Simulation summary

Formula & Space group & System & Theory & Remark & Result \\
\hline
Ba2TiSnO6 & Fm-3m & +0.8% biaxial strain in the (001) plane & PBEsol & without LO-TO splitting & highest phonon wavenumber at q = 0 (without LO–TO splitting) 739 1/cm \\
La2PtSiO6 & R-3 & - & MACE-MPA-0 (machine-learned potential) & - & formation energy -2.6 eV per atom \\